Computed values

The (2 1 0) face of NbRhGe [Pnma] (Ge termination above Nb) was studied in r2SCAN, where its surface formation energy equals 2.00 J/m².
Hole self-trapping in scheelite LuNbO4 [I41/a] was studied in r2SCAN, where its EST equals 0.35 eV, its energy level above the valence band maximum equals 1.39 eV, its lattice distortion energy equals 1.04 eV and its barrier height for site-to-site hopping equals 0.07 eV.
Within r2SCAN+rVV10 with HSE06 band edges, Sr3SnAs4 [Pnma] is found to have an n-type pinning energy below the conduction band minimum of 0.13 eV.
Within r2SCAN, the (0 0 1) face of PdCrTeO6 [P42nm] (PdO2 termination above Te and, on the other side, Cr termination above 2 O) is found to have a γ_avg of 1.51 J/m² and a mean tensile surface stress averaged over in-plane directions of 0.0 N/m.
Within r2SCAN, Sn migration by the interstitial mechanism in SiC [P63mc] (4H, charge +2) is found to have a (0 0 1) in-plane migration barrier of 3.59 eV and a 3D migration energy Em (upper bound) of 3.65 eV.
The (1 0 1) face of α-PdSn2 (Sn termination above Pd) was studied in r2SCAN, where its work function equals 4.39 eV.
Within HSE06, the (0 1 0) face of SrLa2RhO6 [P21/c] (O termination above O and LaO, from the bulk band edges) is found to have a CBM depth below vacuum of 3.46 eV.
Within r2SCAN, C interstitial migration in fluorite-type NiSi2 is found to have a migration barrier for 3D diffusion of 0.57 eV.
O on F's site in TmMoO4F [C2/m] was studied in HSE06 (remark: further charges may be stable; 4f levels left out), where its (0/-1) acceptor level above the valence band equals 3.00 eV and its (0/-1) acceptor level below the conduction band equals 2.22 eV.
Sc on Al's site next to Y on Al's site in wurtzite AlN [P63mc] was studied in r2SCAN, where its association energy ((Sc(Al)–Y(Al))• formed from Sc(Al)× + Y(Al)•, energy released on pairing) equals -0.04 eV and its association energy ((Sc(Al)–Y(Al))× formed from Sc(Al)× + Y(Al)×, energy released on pairing) equals -0.02 eV.
Within r2SCAN with HSE06 band edges, a C-on-O substitution in rutile HfO2 (under the most favorable growth conditions for the defect) (remark: further charges may be stable) is found to have an E_form at the VBM (q = +4) of -5.53 eV, an E_form at the VBM (q = +3) of -2.56 eV, an E_form at the VBM (q = +2) of 0.58 eV, an E_form at the VBM (q = +1) of 2.59 eV, an E_form at the VBM (q = 0) of 4.77 eV and an E_form at the VBM (q = -1) of 7.39 eV.
Within HSE06, the (0001) face of RbHoSe2 [R-3m] (a half layer of Rb termination above Se, from the bulk band edges) (remark: The ionisation energy lies outside the usual range, so it may be wrong; 4f levels left out) is found to have a CBM depth below vacuum of -0.75 eV.
Within r2SCAN+rVV10, CrSbS3 [P21/m] is found to have an energy above the convex hull of 83 meV/atom, an E_coh of 3.78 eV per atom, a density ρ of 4.22 g cm⁻³ and an E_form (SOC) of -0.624 eV per atom.
H in an interstitial position in Er2HfS5 [Pnma] was studied in r2SCAN with HSE06 band edges (remark: 4f levels left out), where its (+1/-1) transition level above the valence band equals 1.50 eV and its (+1/-1) transition level below the conduction band equals 0.58 eV.
A single aluminum impurity atom in hexagonal Sb2Te was studied in r2SCAN+rVV10 (remark: it replaces Sb), where its solution enthalpy at the solid solubility limit equals 0.41 eV and its solute misfit volume equals -9.6 Å³ per solute atom.
Within r2SCAN+rVV10, the (1 1 0) face of Sb [Pm-3m] (a half layer of Sb termination above Sb) is found to have an average surface stress (fxx + fyy)/2 (positive in tension) of 0.3 N/m.
The (10-10) face of LiMg(NH3)2(BH4)3 [P63/m] (2 H termination above H) was studied in r2SCAN, where its average surface stress (fxx + fyy)/2 (positive in tension) equals 0.2 N/m.
Within r2SCAN, the (10-10) face of BaPtAsO6 [P312] (BaO2 termination above Pt and, on the other side, As termination above 2 O) is found to have a γ_avg of 0.92 J/m² and a mean tensile surface stress averaged over in-plane directions of -0.6 N/m.
A Nd antisite on the Tl site in TlNdS2 [R-3m] (under the most favorable growth conditions for the defect) was studied in r2SCAN+rVV10 with HSE06 band edges (remark: further charges may be stable), where its midgap formation energy equals 1.39 eV.
Within HSE06, Hf interstitial migration in zircon-type ZrSiO4 (q=+2) (remark: In r2SCAN a form with the displaced host atom further from the guest, or the host further rearranged, lies up to 0.1 eV below the lowest compact form) is found to have a [0 0 1] migration barrier of 0.59 eV.
A N antisite on the Si site in YSi3N5 [P212121] (4a site at (0.03, 0.66, 0.84)) was studied in r2SCAN with HSE06 band edges (remark: further charges may be stable), where its 0–0 transition energy for electron capture starting from charge state +1 equals 2.88 eV, its structural relaxation energy after a defect of charge +1 captures an electron equals 0.76 eV, its average phonon energy for electron capture in charge state +1 equals 98 meV, its classical electron capture barrier for charge state +1 equals 1.48 eV, its photoluminescence peak energy for radiative recombination of a conduction-band electron with the defect in charge state +1 equals 2.12 eV and its full width at half maximum of the emission band at 300 K for electron capture at charge +1 equals 0.66 eV.
A vacancy on the Se sublattice in AgCu2TaSe4 [P-42m] was studied in DD-RSH-CAM, where its (+1/0) donor level above the valence band equals 0.22 eV, its (+1/0) donor level below the conduction band equals 2.59 eV, its (0/-1) acceptor level above the valence band equals 2.71 eV and its (0/-1) acceptor level below the conduction band equals 0.10 eV.
Within r2SCAN, the (001) surface of MnPd5S [P4/mmm] (ending in half a plane of S over 2 Pd) is found to have a surface relaxation Δz of the outer S atoms (relative to the slab center, outward positive) of -0.34 Å.
Within r2SCAN+rVV10 with HSE06 band edges, a vacancy on the H sublattice in Dy(H2PO2)3 [C2/m] (Wyckoff position 8j (0.24, 0.19, 0.87)) (remark: By its imaginary polar vibration the perfect crystal would distort at 0 K, and these numbers are for the undistorted form) is found to have a number of unpaired spins in charge state +1 of 0.00, a number of unpaired spins in charge state 0 of 1 and a number of unpaired spins in charge state -1 of 0.00.